Within r2SCAN, an O atom (bonded to 3 In and 1 Zn; 3.64 Å from the defect) at interstitial H (charge +1; as a hydroxyl; nearest metals Zn at 2.5 Å, In at 2.6 Å, In at 2.7 Å, In at 3.1 Å and Ga at 3.2 Å) in amorphous In-Ga-Zn oxide (In:Ga:Zn = 5:1:6) (remark: not checked against measurements; a learned potential made the glass; without the cell's charged background, about 0.2 eV higher per unit of positive charge; with the core hole its sign may differ) is found to have an initial-state O 1s binding energy relative to the average for oxygen in the defect-free film of 0.30 eV and an initial-state ΔBE(O 1s) vs. the same atom without the defect of -0.03 eV.
gaseous Ir(OH)3 (name: trihydroxoiridium) was studied in ωB97M-V//ωB97X-D3(BJ), where its ΔE_relax (cation, neutral geometry → cation geometry) equals -0.31 eV and its anion energy change on optimisation from the neutral molecule's geometry equals -1.04 eV.
Within HSE06, H_i point defect near the interface of a-Al₂O₃ on a-In₃GaZn₂O₈ (amorphous Al₂O₃ layer, 3.2 Å away from interface 1, bonded to 1 oxygen when the charge is +1, and to 2 aluminum and 1 zinc when it is -1) (remark: one site in one model; one charge is only metastable; its depth differs with its charge; this method missed its lab check) is found to have an E_t − E_v (+1/-1), a-In₃GaZn₂O₈ of 3.86 eV, a conduction band minimum of amorphous In₃GaZn₂O₈ minus the (+1/-1) charge transition level of -1.60 eV, an E_t − E_v (+1/-1), a-Al₂O₃ of 3.85 eV and a conduction band minimum of amorphous Al₂O₃ minus the (+1/-1) charge transition level of 1.59 eV.
Gallium on the aluminum site in sapphire (aluminium oxide) (off-site Ga, q = -2, direction-averaged, carrier scattering not included) was studied in r2SCAN + T-matrix and Boltzmann transport (remark: this method missed its lab check on dopants that give free carriers; the defect's scattering is probably a little low; may not be converged in the phonon mesh), where its defect density required to reduce the lattice thermal conductivity by 10% at room temperature equals 1.7e+19 per cm³ and its defect density required to reduce the lattice thermal conductivity by 50% at room temperature equals 2.8e+20 per cm³.
Within harmonic transition-state theory on optB88-vdW//rev-vdW-DF2, the surface dissociation step AlHI* + * → AlI* + H* on Al/Co-terminated CoAl(110) (remark: the same calculation in rev-vdW-DF2 missed its lab check on barriers) is found to have a log10 of the backward rate constant in site⁻¹ s⁻¹ at 300 °C and unit coverages of 11.7.
(tert-butylimido)tris(dimethylamido)tantalum adsorbed on a full inhibitor layer of butanethiol (bound by BuSH → C4H9* + S* + ½ H2; 2.7 per nm²), less one molecule per cell, on clean tungsten (110) surface (supercell area of 1.48 nm²) was studied in transition-state theory on r2SCAN+rVV10 (remark: not checked against measurements; the inhibitors move aside, over an unknown barrier; with estimated vibrations), where its activation energy for molecular desorption from the Arrhenius equation at 250 °C equals 1.15 eV, its log10 of the prefactor of molecular desorption in s⁻¹ at 250 °C equals 23.8, its decadic logarithm of the molecular desorption rate constant in s⁻¹ at 150 °C equals 10.1 and its decadic logarithm of the molecular desorption rate constant in s⁻¹ at 250 °C equals 12.7.
1T-PtSe₂ (monolayer, free-standing), defect: Ti adatom was studied in rev-vdW-DF2 (remark: such values missed their lab check), where its (+1/+2) thermodynamic transition level above the valence band edge equals -0.51 eV, its (+1/+2) thermodynamic transition level below the conduction band edge equals 1.82 eV and its vacuum-aligned ε(+2/+1) equals -6.38 eV.
Within rev-vdW-DF2, benzene adsorbed on bare Mo(110) (adsorbed as the whole molecule, 0.89 per square nanometre) is found to have a shortest interfacial C-Mo bond, adsorbate C to substrate Mo of 2.21 Å.
Within DLPNO-CCSD(T)/CBS//B3LYP-D4 plus ωB97M-V/SMD solvation with no outer waters and a literature proton hydration energy, the reaction [PdCl(H₂O)₃]⁺(aq) ⇌ [PdCl(OH)(H₂O)₂](aq) + H⁺(aq) (remark: the same calculation in ωB97M-V/SMD missed its lab check; the method's mean absolute error on like measurements is 4.4 log units) is found to have a −log K_a at 25 °C of 1.5.
Within PBEsol, h-BN-like AlN with 8.33% In substitution on the cation sublattice, layers constrained to be planar (pinned to the wurtzite polymorph's (0001) surface mesh, biaxial in-plane strain of -2%, cation disorder from a single Al₄₄In₄N₄₈ SQS) (remark: the same calculation in HSE06 missed its lab check) is found to have a calculated energy gap (counting any defect levels) of 3.00 eV.
Within r2SCAN, MgO in Fm-3m (in shear on (001) along [100], other stresses relaxed) is found to have a ΔV/V_0 at shear strain γ = 21% of 1.7 %, a ΔV/V_0 at shear strain γ = 24.5% of 3.6 %, a ΔV/V_0 at shear strain γ = 26.2% of 4.9 % and a ΔV/V_0 at shear strain γ = 28% of 6.5 %.
The initial uptake of bis(ethylcyclopentadienyl)ruthenium after the inhibitor 3-hexyne (100 Pa; a layer with a one-molecule gap in each cell wherever it stays) on bare Ru(0001) versus amorphous TiO2 with 4.1 OH per nm² (precursor at 10 Pa) was studied in transition-state theory on optB88-vdW//r2SCAN+rVV10 (no better than guessing on published processes) (remark: r2SCAN+rVV10 missed its lab check on sticking probabilities; first steps on ideal surfaces, not a film's selectivity; one patch of a glass that a learned potential made; this approach missed its lab check on selectivity; uptake on Ru(0001) is rough; uptake on TiO2 is rough), where its decadic logarithm of the uptake rate ratio r(Ru(0001))/r(TiO₂) at 250 °C equals 3.9 and its decadic logarithm of the uptake rate ratio r(Ru(0001))/r(TiO₂) at 350 °C equals 2.5.
the gas-phase dissociation SiFBr3 → SiFBr2 + Br was studied in r2SCAN-D4//ωB97X-D3(BJ) (remark: not checked against measurements), where its 0 K bond dissociation energy equals 3.84 eV.
Within HSE06 on r2SCAN geometries, a Ga atom (bonded to 4 O; 3.19 Å from the defect) at an O vacancy holding one H (charge -1; as H on metal; the missing O was bonded to 2 In and 1 Ga; nearest metals In at 1.4 Å, In at 2.1 Å, Ga at 2.7 Å, Ga at 3.2 Å and Zn at 3.2 Å) in InGaZnO₄ in a low-density amorphous state at 5.53 g/cm³ (remark: such values missed their lab check; a learned potential made the glass; it may ionize in a larger cell; metals trap two of the electrons, and in HSE06 such forms are almost never as stable as charge +1) is found to have a ⁷¹Ga quadrupolar coupling constant C_Q of -11.7 MHz.
Within HSE06 on r2SCAN geometries, an O atom (bonded to 2 In and 1 Ga at 1.90 to 2.09 Å) in amorphous multicomponent oxide with In, Ga and Zn cations in a mole ratio of 3:1:2 (quenched, defect-free, sample ID 6) (remark: such values missed their lab check; a learned potential made the glass) is found to have a ¹⁷O quadrupole coupling constant (C_Q) of 4.33 MHz.
The reaction N-H* + Ru(tmm)(CO)3 → N-Ru(CO)3(tmm·H)* (Ru(tmm)(CO)3 = tricarbonyl(trimethylenemethane)ruthenium) at a full inhibitor layer of butanal (bound by butanal → C4H8O*; 0.9 per nm²) on a-Si₃N₄ with 4.3 NH₂/nm² and 4.3 NH/nm² (supercell area of 1.16 nm²) was studied in rev-vdW-DF2//r2SCAN+rVV10 (remark: not checked against measurements; its edge-sharing tetrahedra may be unusually reactive; one patch of a glass that a learned potential made; the slab has a lower form), where its reaction energy to the adsorbed products, relative to the separated reactants equals -0.17 eV.
The reaction O-H* + Ru(tmm)(CO)3 → O-Ru(CO)3(tmm·H)* (Ru(tmm)(CO)3 = tricarbonyl(trimethylenemethane)ruthenium) at a full inhibitor layer of trimethoxy(propyl)silane (bound by Si(nPr)(OMe)3 + H* → SiC5H13O2* + CH4O; 1.6 per nm²) on a-Ta₂O₅ slab with 4.7 surface OH per nm² (supercell area of 1.27 nm²) was studied in optB88-vdW//r2SCAN+rVV10 (remark: not checked against measurements; a higher saddle may lie on the way; an unconfirmed saddle; one patch of a glass that a learned potential made; the slab has a lower form), where its ΔE‡ relative to the separated reactants equals 0.55 eV, its surface reaction barrier starting from the adsorbed state equals 1.44 eV and its shift of the transition-state energy by the inhibitor, inhibited less uninhibited surface, each at its best site equals 0.49 eV.
Within r2SCAN+rVV10, the reaction Si-N + NH3 → Si-NH2 + H-N of one molecule with one Si-N bond in hydrogenated amorphous silicon carbon nitride (SiCN:H) with 21 at.% H (model composition Si₄₆N₃₂C₂₆H₂₈) (mean of representative bonds, n = 3) (remark: barely checked against measurements; the glass is a bond-switching model; this glass's gap and easiest reactions may be those of defects; probably about 0.2 eV too low, to judge by coupled cluster on molecules; many such bonds gave no path; at some sites the attacked bond doesn't fully break; at some sites the search may have missed a lower form; at some sites a higher saddle may lie on the way; at some sites it includes the molecule's move from another atom, where it may react more easily) is found to have an activation barrier ΔE‡ referenced to the molecule's most stable precursor state at the bond of 2.12 eV.
Within HSE06 on r2SCAN geometries, an In atom (bonded to 6 O; 3.66 Å from the defect) at interstitial H (charge -1; as H on metal; nearest metals In at 1.8 Å, In at 2.1 Å, Zn at 2.3 Å, In at 3.2 Å and In at 3.3 Å) in amorphous multicomponent oxide with In, Ga and Zn cations in a mole ratio of 5:1:3 (remark: such values missed their lab check, which had only other elements; a learned potential made the glass; usually not the lowest form at this charge; includes a lasting rearrangement of the glass; the sign means little, as η is near 1) is found to have an indium-115 quadrupolar coupling C_Q of 190 MHz.
Within ωB97M-V without VV10//ωB97X-D3(BJ), gaseous Si(NEtMe)(OMe)2 (name: (ethylmethylamido)dimethoxosilicon) is found to have a permanent dipole moment of 1.21 D.
free-standing monolayer 1H-MoS2 with Re in place of one Mo (simulation cell: periodic layer of 81 atoms) was studied in r2SCAN+rVV10 (remark: the spin state depends on the k-mesh), where its highest occupied level relative to vacuum equals -4.59 eV and its absolute LUMO level on the vacuum scale equals -4.41 eV.
A surface O atom (bonded to 2 Zr, and to Zr of the adsorbate; 0.4 Å below the adsorbate-free surface's top heavy atom) beside the adsorbed product of the step (O)2Zr(C5H5)(NMe2)* + H2O → (O)2Zr(C5H5)(OH)* + HNMe2 (earlier: ZrCp(NMe2)3 binds at O-H and loses NMe2 as HNMe2, then the grafted group loses NMe2 as HNMe2 to another O-H) on hydroxylated monoclinic ZrO2(-111), with 4.5 bridging OH per nm² (coverage 0.75 per nm²) was studied in r2SCAN ΔSCF on r2SCAN+rVV10 geometries (remark: its lab check passed, but had no case like this; the product may have lower forms), where its binding energy E_b of the oxygen 1s level with respect to the vacuum level of the surface without adsorbates (calibrated to one measured line) equals 534.34 eV, its O 1s relative binding energy (substrate line set to zero) equals -0.32 eV, its ΔBE_initial(O 1s) vs. substrate peak equals -0.27 eV and its O 1s final-state shift vs. the substrate line equals -0.05 eV.
Within HSE06 ΔSCF on r2SCAN geometries, O on Ge's site in diamond-cubic Ge in Fd-3m (at the measured lattice, charge 0, atom: Ge with 1 O at 1.85 Å and 3 Ge at 2.44 to 2.56 Å, 1.9 Å from the defect) (remark: such values missed their lab check; one k-point can split like atoms by about 0.3 eV; it made Ge-O's shifts about four times too small) is found to have a Ge 2p core-electron binding energy shift (ΔCEBE) relative to the pristine lattice of 0.55 eV.
the gas-phase reaction Ag(hfac)(C2Me2) → Ag(hfac) + butyne (C2Me2: 2-butyne, butyne: 2-butyne, hfac: hexafluoroacetylacetonato) was studied in a collision-limit estimate on CCSD(T)//PBE0-D3(BJ) (remark: not checked against measurements), where its log10 of the upper limit to the high-pressure-limit rate constant (s⁻¹) at 200 °C equals 5.6, its log10 of the upper limit to the high-pressure-limit rate constant (s⁻¹) at 300 °C equals 7.8 and its log10 of the upper limit to the high-pressure-limit rate constant (s⁻¹) at 400 °C equals 9.4.